compound	symmetry	theory	energy of the ⁴T2 crystal-field band of trivalent chromium [eV]	Cr(III) ⁴T1(F) vertical excitation energy [eV]
Hf2Al2Ba4O11	#194	NEVPT2	1.80	2.76
ScGeSbO6	P-31c	NEVPT2	1.48	2.36
AlAsO4	#63	NEVPT2	1.95	3.09
KInO2	R-3m	NEVPT2	1.88	2.86